Simulation summary

[ωB97M-V//ωB97X-D3(BJ)] gaseous ZrBr2, name: zirconium dibromide (remark: not a one-electron transition, so may not be a spectrum's first strong band): Zr 4d character of the vertically ionized orbital = 92 %, proportion of the orbital losing an electron on vertical ionization that is not described by the free atoms' occupied shells = 6 %, root-mean-square radius of the orbital emptied on vertical ionisation = 1.3 Å
[ωB97M-V//ωB97X-D3(BJ)] gaseous Zr(OiPr)3, name: triisopropoxozirconium: Zr 4d character of the vertically ionized orbital = 62 %, Zr 5s character of the vertically ionized orbital = 34 %, root-mean-square radius of the orbital emptied on vertical ionisation = 1.7 Å
[ωB97M-V//ωB97X-D3(BJ)] gaseous Zr(NH2)3, name: triamidozirconium: Zr 4d character of the vertically ionized orbital = 63 %, Zr 5s character of the vertically ionized orbital = 33 %, root-mean-square radius of the orbital emptied on vertical ionisation = 1.7 Å
[ωB97M-V//ωB97X-D3(BJ)] gaseous Zr(NEtMe)3, name: tris(ethylmethylamido)zirconium: Zr 4d character of the vertically ionized orbital = 60 %, Zr 5s character of the vertically ionized orbital = 28 %, proportion of the orbital losing an electron on vertical ionization that is not described by the free atoms' occupied shells = 5 %, root-mean-square radius of the orbital emptied on vertical ionisation = 1.8 Å
[ωB97M-V//ωB97X-D3(BJ)] gaseous ZrCpMe2, name: (cyclopentadienyl)dimethylzirconium: Zr 4d character of the vertically ionized orbital = 73 %, Zr 5s character of the vertically ionized orbital = 16 %, C 2p character of the vertically ionized orbital = 6 %, root-mean-square radius of the orbital emptied on vertical ionisation = 1.6 Å
[ωB97M-V//ωB97X-D3(BJ)] gaseous ZrH2Cl, name: chlorodihydridozirconium (remark: a structure keeps a stray imaginary mode): Zr 4d character of the vertically ionized orbital = 69 %, Zr 5s character of the vertically ionized orbital = 24 %, proportion of the orbital losing an electron on vertical ionization that is not described by the free atoms' occupied shells = 5 %, root-mean-square radius of the orbital emptied on vertical ionisation = 1.5 Å